Computed values

At the HISS level, the (110) surface of HfTiSe4 (Imma, orthorhombic) (t_film = 7.7 Å) shows a VBM depth below vacuum of 6.2 eV. According to HISS, a two-dimensional structure of ZnPS3 (P-1, triclinic) (number of layers: 2) has a VBM depth below vacuum of 7.5 eV.